Crystal; Symmetry; Case; Functional; Remark; Result
Zr3CoGe2; Pnma; -; DFT-r2SCAN; -; "shear modulus 71 GPa; Young's modulus 180 GPa"
RbCuTe₃; No. 2; -; r2SCAN+rVV10; -; bulk modulus 23 GPa
CuAlTe2; I-42d; Cr on Al's site; the study of a defect (r2SCAN, against HSE06's band edges); -; defect's formation energy in mid-gap, under the growth that favours it 0.75 eV
MgZr4O4N; I4/m; (310) surface; DFT-r2SCAN; -; work function 2.62 eV
Pb₇MnGa₁₆Te₁₆Se₁₆; No. 5; -; HSEsol; the magnetic order is undecided; "largest atomic moment 4.51 μB; magnetisation 0.04 T"
Nb2Pt3; Immm; -; DFT-r2SCAN; -; "shear modulus 109 GPa; Young's modulus 285 GPa"
SrSiP2; C2/c; -; DFT-r2SCAN; -; net magnetic moment 0.00 μB/atom
Sr7Mg16PdO24; Fmm2; -; PBE0; -; formation energy -2.61 eV/atom